[r²SCAN] Cu2InBS4 (No. 121): total magnetic moment per atom = 0.00 μ_B/atom
[B3LYP] CaBeGe2As4 (I-4): total magnetic moment per atom = 0.00 μ_B/atom
[r2SCAN+rVV10] Y3SiTe2 (No. 71): total magnetic moment per atom = 0.00 μ_B/atom
[r2SCANh] scheelite-type PbWO4 (I41/a): total magnetic moment per atom = 0.00 μ_B/atom
[r²SCAN] Nd2Pt4Al3 (No. 64) (remark: 4f moments left out): total magnetic moment per atom = 0.00 μ_B/atom
[r2SCAN+rVV10] RbSeO2F (Pnma): total magnetic moment per atom = 0.00 μ_B/atom
[r2SCAN+rVV10] ordered In1.5Ga0.5O3 (No. 146): total magnetic moment per atom = 0.00 μ_B/atom
[r²SCAN] K2MgO2 (Ibam): total magnetic moment per atom = 0.00 μ_B/atom
[r2SCANh] wollastonite-type CaGeO3: total magnetic moment per atom = 0.00 μ_B/atom
[HSE06] PbNd3O6 (No. 148) (remark: 4f moments left out): total magnetic moment per atom = 0.00 μ_B/atom
[r²SCAN] Rh3Sb (Pmmn) (remark: the magnetic order is undecided): total magnetic moment per atom = 0.18 μ_B/atom
[r²SCAN] Ba2PrSbO6 (R-3) (remark: 4f moments left out): total magnetic moment per atom = 0.00 μ_B/atom
[r²SCAN] ZnBe3Te4 (I-42m): total magnetic moment per atom = 0.00 μ_B/atom
[r²SCAN] Pd5In2 (No. 72): total magnetic moment per atom = 0.00 μ_B/atom
[HSE06+D3] MgGa2Se2S2 (No. 166): total magnetic moment per atom = 0.00 μ_B/atom
[r2SCANh] RaSrTi2O6 (No. 123): total magnetic moment per atom = 0.00 μ_B/atom
[r²SCAN] Ba3Lu4O9 (No. 155): total magnetic moment per atom = 0.00 μ_B/atom
[r²SCAN] Ca3Ga2Si3O12 (Ia-3d): total magnetic moment per atom = 0.00 μ_B/atom
[PBE0] Na3Sr2SbO6 (Fddd): total magnetic moment per atom = 0.00 μ_B/atom
[r²SCAN] Ni2Ir (No. 63): total magnetic moment per atom = 0.67 μ_B/atom
[r²SCAN] Er2CuAl (No. 123) (remark: 4f moments left out): total magnetic moment per atom = 0.00 μ_B/atom
[HSE06] SrLaTa2O3N3 (No. 8): total magnetic moment per atom = 0.00 μ_B/atom
[r2SCAN+rVV10] CaIn2Sb2 (No. 194): total magnetic moment per atom = 0.00 μ_B/atom
[LDA] PdSbSe (No. 198): total magnetic moment per atom = 0.00 μ_B/atom